DFT results

formula  case  method  result
antipolar o-HfO2 (Pbca)  epitaxially strained to the (101) plane of the polar phase at -2% biaxial strain, in its own lowest-energy orientation  r2SCAN+rVV10  average volume per cation 32.24 Å^3; in-plane film stress, averaged over the two in-plane directions (tensile > 0) -7.5 GPa
Sc-doped wurtzite GaN with Sc on 25% of cation sites, filling adjacent (0001) planes one after another  unstressed, Ga36Sc12N48 simulation cell, collective (uniform) polarization switching through a layered hexagonal intermediate structure  r2SCAN+rVV10  saddle-point volume per cation site 23.02 Å^3; (c/a)_TS 1.294; theoretical energy band gap (at the transition state) 1.6 eV